DFT results

| crystal | symmetry | system | theory | remark | result |
|---|---|---|---|---|---|
| a free-standing (100) film of 8 cation layers cut from anatase (I41/amd) TiO2 | - | 2×1 cell, with 2 NH3 taken up on each face per 72 Å² cell | one-shot HSE06 on r2SCAN+rVV10 orbitals and geometries | not checked against measurements; sensitive to the arrangement of H; one-shot gaps come out too wide in this compound; the k-mesh can miss a band edge | electron affinity (mean of both faces) 2.55 eV; calculated band gap (counting any surface states) 4.36 eV |
| polar Pca2₁ phase of Hf0.5Zr0.5O2 with 12.5 cat.% Sn | - | stress-free, one quasi-random Hf14Zr14Sn4O64 cell, uniform polarization reversal with the polar and spacer layers swapping roles | r2SCAN+rVV10 | this method missed its lab check; real films switch at far lower fields | intrinsic coercive field from the path's steepest slope (forward) 10.3 MV/cm; intrinsic coercive field from the path's steepest slope (backward) 10.2 MV/cm |
| amorphous Si52N56H16 (a model of Si-rich SiN:H at 13 at.% H concentration) | - | reaction Si-N + HF → Si-F + H-N of one molecule with one Si-N bond, at one 1.79 Å bond picked for a low product, with the attacked Si bonded to 3 N and 1 Si, and the leaving N to 3 Si at angles of 111° and 128° to the bond, in the product | r2SCAN+rVV10 | the glass is a bond-switching model | Bader charge of the attacked Si 2.16 e; Bader charge of the leaving N -1.96 e; Bader charge of the molecule's F -0.89 e; Bader charge of the transferred H 0.45 e |
| amorphous Ga-Zn-O with Ga:Zn = 1:1 | - | O atom (bonded to 2 Ga and 1 Zn; to 2 Ga and 2 Zn without the defect; 3.83 Å from the defect) at interstitial H (charge -1; as a hydroxyl; nearest metals Ga at 2.2 Å, Ga at 2.4 Å, Zn at 2.4 Å, Zn at 2.6 Å and Zn at 2.7 Å) | HSE06 on r2SCAN geometries | such values missed their lab check; a learned potential made the glass; metals trap two of the electrons, and in HSE06 such forms are almost never as stable as charge +1; includes a lasting rearrangement of the glass | quadrupole coupling C_Q of ¹⁷O -3.88 MHz |
| Si(OEt)4 adsorbed on α-cristobalite SiO2(101) with 4.9 Si-CH3 per nm² | - | coverage 0.61 per nm², intact | r2SCAN+rVV10 | - | net Bader charge on the adsorbate 0.00 e; vacuum level shift on adsorption -0.06 eV |
| *CH2CHCHCH → *CHCHCHCH + *H over Mo(110) | - | - | r2SCAN+rVV10//rev-vdW-DF2 | the same calculation in rev-vdW-DF2 missed its lab check | activation barrier from the adsorbed reactant 0.33 eV |
| (100) HfF4 | - | reaction Hf(acnac)* + F* + Hacnac(g) → Hf(acnac)2* + HF(g) (acnac = 4-iminopent-2-en-2-olate) at a top Hf atom (originally bonded to 6 F), 1.52 nm² cell | ωB97M-V//r2SCAN+rVV10 | not checked against measurements; a state may be metastable | reaction energy of the ligand's uptake 0.33 eV |
| V–Zr pair (neutral atoms, isolated) | - | lowest electronic state found, relative to the separate atoms | scalar-relativistic ωB97M-V | not checked against measurements | interaction energy (0.6 Å apart) 882.8 eV; interaction energy (0.7 Å apart) 521.1 eV; interaction energy (0.8 Å apart) 303.4 eV; interaction energy (0.9 Å apart) 178.6 eV; interaction energy (1 Å apart) 108.4 eV; interaction energy (1.1 Å apart) 65.09 eV |
| B-Ta2O5 | C2/c | interstitial Cu | r2SCAN with HSE06 band edges | a lower state may be missing; such peaks were too low in GaN | emission peak if radiative (hole capture at charge +1) 1.31 eV |
| monoclinic HfO2 | P21/c | Se on O's site, charge 0, on the O site with 3 Hf at 2.04 to 2.14 Å | DFT (r2SCAN) | - | Bader charge of O (one atom 3.9 Å from the defect's centre) -1.34 e; Bader charge of O (one atom 4.1 Å from the defect's centre) -1.34 e; Bader charge of O (one atom 4.3 Å from the defect's centre) -1.33 e; Bader charge of O (one atom 4.4 Å from the defect's centre) -1.34 e |
| clean Si(001)-(2×1) surface with a nearby Ge atom in the nearest equivalent top site without a bond to the reaction site | - | reaction BH3(g) → BH2* + H* (dissociative adsorption) at the two atoms of one dimer (bare Si and bare Si), 2.36 nm² cell | HSE06-D3(BJ)//r2SCAN+rVV10 | r2SCAN+rVV10 missed its lab check on barriers | activation barrier (from the adsorbed state) 0.09 eV; transition-state energy (relative to the separated reactants) -2.04 eV; reverse barrier 0.01 eV |
| non-crystalline In–Ga–Zn oxide with [In]:[Ga]:[Zn] = 4:2:3 | - | O atom (bonded to 3 In and 1 Ga; 3.34 Å from the defect) at an O vacancy holding one H (charge +1; as H on metal; the missing O was bonded to 3 In and 1 Zn; nearest metals In at 2.1 Å, In at 2.3 Å, Zn at 2.4 Å, In at 2.7 Å and Zn at 3.1 Å) | LAK on r2SCAN geometries | such values missed their lab check; a learned potential made the glass | quadrupole coupling C_Q of ¹⁷O 3.07 MHz |